Task: estimate the r2SCAN result for an O atom (bonded to 4 In; 2.72 Å from the defect) at interstitial H (charge -1; as a hydroxyl; nearest metals In at 2.4 Å, In at 2.6 Å, In at 2.6 Å, In at 2.9 Å and In at 2.9 Å) in a-In2O3 (remark: not checked against measurements; a learned potential made the glass; it may ionize in a larger cell; metals trap two of the electrons, and in HSE06 such forms are almost never as stable as charge +1; includes a lasting rearrangement of the glass; without the cell's charged background, about 0.2 eV higher per unit of positive charge; with the core hole its sign may differ).
Answer: initial-state O 1s core-level binding energy shift relative to the O average in the defect-free film 0.29 eV and initial-state O 1s core-level shift (CLS) from the same atom's binding energy in the pristine structure 0.07 eV

Task: estimate the HSE06 on r2SCAN geometries result for an O atom (bonded to 3 Ga; 3.76 Å from the defect) at an O vacancy (charge 0; the missing O was bonded to 4 Ga; nearest metals Ga at 2.0 Å, Ga at 2.1 Å, Ga at 2.3 Å, Ga at 2.3 Å and Ga at 3.1 Å) in a-Ga2O3 (remark: such values missed their lab check; a learned potential made the glass).
Answer: oxygen-17 quadrupolar coupling C_Q 4.80 MHz

Task: estimate the PBEsol on HSE06 geometries result for Pd_{Mg} in MgO (Fm-3m, #225) (charge +1, spin 1/2, about D4h symmetry, nucleus: Mg with 6 O at 2.05 to 2.11 Å, 4.26 Å from the atom with the most spin, mean of 2 alike) (remark: the isotropic part lacks core polarization).
Answer: ²⁵Mg isotropic hyperfine coupling constant -4.77 MHz and anisotropic ²⁵Mg hyperfine coupling constant b (A∥ = a + 2b) -0.57 MHz

Task: estimate the binary-encounter-Bethe (BEB) theory on G0W0 levels//ωB97X-D3(BJ) result for gaseous Ga(tBu) (name: (tert-butyl)gallium) (remark: not checked against measurements).
Answer: total electron impact ionisation cross-section at 50 eV 15.3 Å², total electron impact ionisation cross-section at 70 eV 15.9 Å², total electron impact ionisation cross-section at 100 eV 15.3 Å², total electron impact ionisation cross-section at 200 eV 12.0 Å², total electron impact ionisation cross-section at 500 eV 7.19 Å² and total electron impact ionisation cross-section at 1000 eV 4.44 Å²

Task: estimate the PBEsol on HSE06 geometries result for a nearest-neighbor Li_{Zn}–Zn_{Ga} pair in InGaZnO4 (P2/m, #10) (Ga and Zn ordered in rows, charge +1, spin 3/2, about C1 symmetry, nucleus: Ga with 5 O at 1.87 to 2.14 Å, 1.91 Å from the atom with the most spin) (remark: the sign means little, as η is near 1).
Answer: nuclear quadrupole coupling constant (NQCC) of gallium-69 -8.94 MHz

Task: estimate the PBEsol on HSE06 geometries result for a nearest-neighbor Si_{Hf}–Si_{Hf} pair in HfZrO4 (Pc, #7) (polar orthorhombic phase, Hf and Zr in alternate (001) planes, charge -1, spin 1/2, about C1 symmetry, nucleus: Hf with 7 O at 2.01 to 2.27 Å, 3.42 Å from the atom with the most spin) (remark: hardly checked against measurements for such a metal; this charge is never the stable one; the isotropic part lacks core polarization).
Answer: isotropic hyperfine coupling constant of ¹⁷⁷Hf -7.80 MHz and ¹⁷⁷Hf anisotropic hyperfine parameter b (A∥ = a + 2b) 3.33 MHz

Task: estimate the r2SCAN+rVV10 result for one NH3 molecule in amorphous Si4O5N2 (at one cell's bottleneck, in a ring of 8 Si, 3 N and 5 O atoms, centred 2.03 Å from the nearest atom of the undisturbed glass, closest contact H to O 1.94 Å) (remark: a learned potential made the glass; a lower path may be missing).
Answer: hopping distance for the barrier crossing 1.3 Å, max. net displacement of a matrix atom in the diffusion jump 0.8 Å, activation energy for that single hop out of the shallower well (coarser computational settings) 0.61 eV and single-hop migration barrier from the deeper site (coarser settings) 1.15 eV

Q: What does r2SCAN give for an O atom (bonded to 1 In and 3 Zn; 3.11 Å from the defect) at an O vacancy holding one H (charge +1; as H on metal; the missing O was bonded to 4 Zn; nearest metals Zn at 1.9 Å, Zn at 1.9 Å, Zn at 2.1 Å, Zn at 2.6 Å and Zn at 3.2 Å) in amorphous In-Zn-O with In:Zn = 1:5 (remark: not checked against measurements; a learned potential made the glass; without the cell's charged background, about 0.2 eV higher per unit of positive charge; with the core hole its sign may differ)?
A: The initial-state O 1s core-level binding energy shift relative to the O average in the defect-free film is 0.14 eV and the initial-state O 1s core-level shift (CLS) from the same atom's binding energy in the pristine structure is 0.22 eV.

Task: estimate the HSE06 on r2SCAN geometries result for an O atom (bonded to 3 In and 1 Zn; 3.09 Å from the defect) at an O vacancy (charge +2; the missing O was bonded to 4 In; nearest metals In at 2.1 Å, In at 2.2 Å, In at 2.5 Å, In at 2.7 Å and In at 3.0 Å) in amorphous oxide with a metal composition of In:Ga:Zn = 10:1:1 (remark: such values missed their lab check; a learned potential made the glass; includes a lasting rearrangement of the glass).
Answer: oxygen-17 quadrupolar coupling C_Q 1.21 MHz

Task: estimate the HSE06-D3(BJ) on r2SCAN+rVV10 geometries result for one Ne atom on free-standing monolayer 1H-WS2 with a vacancy of one W and three of its S neighbours (cut from the upper face) (in its physisorption well on the way out below) (remark: the defect has reconstructed, with an atom moved to another site).
Answer: calculated electronic bandgap at the Gamma point (periodic sheet, 77 atoms) 1.39 eV

Q: What does HSE06 give for interstitial H in amorphous SnO2 (156-atom sample no. 4) (remark: a learned potential made the glass; not checked against measurements; the RPA puts such levels lower in energy)?
A: The (+1/-1) transition level below the conduction band minimum (most stable site for each charge state, hydride only for charge -1) is -1.20 eV and the (+1/-1) charge transition level below the conduction band minimum, between the most stable site of each charge state is -0.57 eV.

Task: estimate the transition-state theory on r2SCAN+rVV10 with PBEsol's prefactor result for a single bismuth atom on the (10-10) face of ruthenium (remark: this method missed its lab check on barriers; the slab's magnetism may be an artefact).
Answer: per-path rate constant for hopping in the direction with the second-lowest barrier at 25 °C 8.9e-08 s⁻¹, per-path rate constant for hopping in the direction with the second-lowest barrier at 100 °C 0.00064 s⁻¹, per-path rate constant for hopping in the direction with the second-lowest barrier at 250 °C 16 s⁻¹ and per-path rate constant for hopping in the direction with the second-lowest barrier at 400 °C 4400 s⁻¹

Task: estimate the binary-encounter-Bethe (BEB) theory on G0W0 levels//ωB97X-D3(BJ) result for gaseous SiCp (name: (cyclopentadienyl)silicon) (remark: not checked against measurements).
Answer: ionization rate constant Kiz for Maxwellian electrons at Te = 2 eV 1.8e-15 m³/s, ionization rate constant Kiz for Maxwellian electrons at Te = 3 eV 8.3e-15 m³/s, ionization rate constant Kiz for Maxwellian electrons at Te = 5 eV 3.6e-14 m³/s and ionization rate constant Kiz for Maxwellian electrons at Te = 10 eV 1.4e-13 m³/s

Task: estimate the DD-RSH-CAM result for Bi_{Zn} in cubic ZnSe.
Answer: minimum Bi–Se interatomic distance in charge state -1 2.76 Å and bismuth displacement from the lattice site in the -1 charge state 1.04 Å

Q: What does ωB97M-V/SMD//B3LYP-D4 give for the second transition state in the aqueous cleavage of the Ge-H bond of Ge(SiH3)3-H (a cluster model of SiGe) by OH⁻ with N(CH3)4⁺ (3 further explicit waters, etchant at 1 mol/L, its parts already together, direct path with no adduct; at this point: H transfer)?
A: The q_IAO(central Ge) is 0.30 e and the leaving-hydrogen IAO charge is -0.51 e.

Q: What does r2SCAN+rVV10 give for the reaction O-SiMe2Cl* + H2O → O-SiMe2(OH)* + HCl (co-reactant's ligand exchange; following O-H* + SiMe2Cl2 → O-SiMe2Cl* + HCl; the grafted Si is bonded to one O of the surface) on α-cristobalite SiO2(101) with a single-silanol surface concentration of 4.9 × 10¹⁴ cm⁻² (computational cell spanning 1.63 nm^2) (remark: so low a frequency is only rough)?
A: The imaginary wavenumber of the transition state (lower limit) is 66 1/cm.